Calculated properties

Ba$_{4}$Ag$_{3}$AuSb$_{4}$ (C2, No. 5) by PET-MAD-S 1.6 (machine-learned potential) → bulk modulus K 44 GPa
skippenite (Bi2Se2Te) (R-3m), +1.5% biaxial strain in the (0001) plane, other dimensions held by DFT-LDA → lowest q = 0 optical phonon frequency ν$_{opt}$ (minus sign if imaginary) 43.66 cm^-1
BaNiSnGe$_{2}$ (I4mm, No. 107) by MACE-MPA-0 (machine-learned potential) → V/N 22.9 Å^3/atom
Cu3Au-type MnPt$_{3}$ by r2SCAN+rVV10 → electronic DOS in a window of about ±0.2 eV centered on the Fermi energy 0.688 states/eV per atom, Fermi-surface average of v$_{F}$ 4.858 10⁵ m/s, spin polarization near E$_{F}$ 22.77 %, largest atomic spin magnetic moment 4.114 μB [experimental value: ordered moment 3.6 μB (Cu3Au type, for Mn, 77 K, atomically ordered)]
AgCuAl$_{2}$ (I4/mmm, No. 139), constrained to the AgCuZn$_{2}$ lattice by HISS → theoretical bandgap energy 0.00 eV
Hf$_{2}$TiC$_{3}$ (I4/mmm, No. 139) by r2SCAN meta-GGA → V/N 11.8 Å^3/atom
ScAgTe$_{2}$ (P-3m1, No. 164) by r2SCAN meta-GGA → V/N 26.5 Å^3/atom
Ti$_{5}$Te (Cmmm, No. 65), pressure: 8 GPa by WC → theoretical bandgap energy 0.00 eV